Calculated properties

1. Eu2RhPdGa4 (space group Amm2): r²SCAN states at the Fermi level 0.76 per eV per atom
2. NaCl-type TmSb: r2SCAN+rVV10 states at the Fermi level 0.11 per eV per atom
3. orthorhombic Ga3RhRu2 (space group Cmmm): r²SCAN states at the Fermi level 0.53 per eV per atom
4. tetragonal Ag2RuY3 (space group P4/mmm): r²SCAN states at the Fermi level 0.62 per eV per atom
5. Sc5Ru6Sn (space group Cmmm): r²SCAN states at the Fermi level 0.73 per eV per atom
6. hexagonal CuRhLa (space group P-6m2): r²SCAN states at the Fermi level 0.56 per eV per atom
7. tetragonal In2PdRh (space group P4/mmm): r²SCAN states at the Fermi level 0.49 per eV per atom
8. tetragonal MoV2Nb (space group P4/mmm): r²SCAN states at the Fermi level 1.10 per eV per atom
9. orthorhombic Al6Cu6Ca (space group Immm): r²SCAN states at the Fermi level 0.28 per eV per atom
10. tetragonal Co4ZrSc3 (space group P4/mmm): r²SCAN states at the Fermi level 0.37 per eV per atom
11. tetragonal Au8Ag4Ba (space group I4/mmm): r²SCAN states at the Fermi level 0.20 per eV per atom
12. La2MgAl7 (space group P-4m2): r²SCAN states at the Fermi level 0.58 per eV per atom
13. monoclinic Ga9Pd3La2 (space group C2/c): r²SCAN states at the Fermi level 0.36 per eV per atom
14. trigonal Au2Pt4Pd3 (space group P3m1): r²SCAN states at the Fermi level 1.17 per eV per atom
15. orthorhombic Sn2NiSc (space group Cmcm): r²SCAN states at the Fermi level 0.42 per eV per atom
16. tetragonal Pt3RuY2Si4 (space group P-4m2): r²SCAN states at the Fermi level 0.28 per eV per atom